PBEsol on HSE06 geometries predicts that Os on the Al site in 2H-aluminium nitride (charge -1, spin 1, about C3v symmetry, nucleus: Al with 4 N at 1.88 to 1.90 Å, 5.42 Å from the atom with the most spin, mean of 3 alike) has a ²⁷Al nuclear quadrupole coupling constant (NQCC) of 2.07 MHz and a Voronoi spin population of the atom of 0.002 electrons.
r2SCAN on HSE06 geometries gives a pair made of Si on the Al site and C on the Al site in α-aluminum(III) oxide (charge +1, spin 1/2, about C3 symmetry, nucleus: Al with 6 O at 1.80 to 2.14 Å, 3.12 Å from the atom with the most spin, mean of 3 alike) a ²⁷Al nuclear quadrupole coupling constant (NQCC) of 6.31 MHz and a Voronoi spin population of the atom of 0.007 electrons.